DFT results

CsNaP3 (Fmmm) | HSEsol | E_form -0.44 eV/atom
LuW5B4 (#47) | r²SCAN | E_form -0.38 eV/atom
K3Ba3VAs4 (#186) | r²SCAN | E_form -0.94 eV/atom
KNiInF6 (P312) | r2SCAN+U | E_form -2.72 eV/atom
RbMnF4 (#14) | GGA-PBE | E_form -2.64 eV/atom
LiLaPtSn (#186) | GGA-PBE | E_form -0.79 eV/atom
KAu4Ga (Cmcm) | r²SCAN | E_form -0.24 eV/atom
TmIr4B4 (#137) | GGA-PBE | E_form -0.50 eV/atom